Computed values

Within DFT (r2SCAN), Zr2PdAuCu2In2 [#115] (on the lattice of Zr2PdNiCu2In2) is found to have a D(E) averaged from about 0.2 eV below to about 0.2 eV above EF of 0.197 states/eV per atom.
Sc2ZnGa [Fm-3m] was studied in hybrid DFT (HSE06), where its D(E) averaged from about 0.2 eV below to about 0.2 eV above EF equals 0.454 states/eV per atom and its average Fermi velocity equals 4.706 10⁵ m/s.
ScRhNiCu [#216] was studied in HISS, where its D(E) averaged from about 0.2 eV below to about 0.2 eV above EF equals 0.225 states/eV per atom and its average Fermi velocity equals 8.157 10⁵ m/s.
Within r2SCAN-L, InAlSn2 [P4/mmm] is found to have a D(E) averaged from about 0.2 eV below to about 0.2 eV above EF of 0.457 states/eV per atom.